Task: estimate the r²SCAN+rVV10 with HSE06 band edges result for Pm-3m Ca3BiN(100) on R-3m MgCN2(01-12).
Answer: valence offset (film less substrate) 3.43 eV and conduction offset (film less substrate) -0.885 eV

Q: What does r²SCAN+rVV10 give for a rutile-type RuO2(101)/monoclinic Nb2Se(001) stack?
A: The work of separation is 2.04 J/m², the shortest distance across is 1.94 Å and the contact potential is 1.76 eV.

Task: estimate the an optimally tuned hybrid with spin-orbit coupling result for hexagonal LuYO3 [P63/mmc, hexagonal].
Answer: calculated band gap 5.71 eV

Task: estimate the r²SCAN+rVV10 with HSE06 band edges result for MoSe2 on PtTeS.
Answer: electron barrier from the lower sheet into the upper 1.26 eV

Q: What does r²SCAN+rVV10 give for Fm-3m NaBr(100) on R-3m KNdTe2(10-14)?
A: The work of separation is 0.269 J/m², the shortest distance across is 3.24 Å and the interface dipole is -0.482 eV.

Task: estimate the r²SCAN+rVV10 with HSE06 band edges result for SnO2-terminated cubic perovskite-type BaSnO3(001) covered by Ir(001).
Answer: electron barrier 0.740 eV

Task: estimate the r²SCAN+rVV10 result for Fm-3m KF(100) on Immm CsO(010), fit 4.
Answer: work of separation 0.312 J/m², shortest distance across 2.51 Å and interface dipole -0.137 eV

Task: estimate the HSEsol result for tetragonal Be3Ga8GeSi2B2As16 [P-4, tetragonal].
Answer: calculated band gap 1.43 eV